DFT results

HfSb2O6 (P3) by HSE → theoretical smallest direct gap 2.95 eV
Mn2Os7C (P-6m2) by time-dependent r2SCAN → main EELS peak energy (TDDFT) 30.7 eV
Pt2AlTaO8 (Imm2) by a learned potential, quasi-harmonic to first order, on a structure that the potential relaxed and DFT didn't → coefficient of linear thermal expansion parallel to c at 300 K (machine learning force field) 2.7 10⁻⁶/K
RbKPdC2 (P3m1) by HSE → theoretical E_g 2.4 eV
NaSrBrCl2 (P63mc) by evGW0 → theoretical E_g 8.0 eV
Zr2CI2 (P-3m1) by linear response in PBEsol → electron-phonon coupling strength 0.09
Mg2Ti3CN4 (R-3m) by r²SCAN → magnetic moment 0.0 μ_B/atom
pyrite-type MgSe2 by r2SCAN, of the electrons alone, at long wavelengths → birefringence Δn 0.000, optical index n 2.549